When a (100)-oriented surface of monoclinic As1 Ga6 P3 Sb2 [C2, monoclinic] (18.4 Å film) is calculated with HSE06@PBE, the EA is 3.87 eV.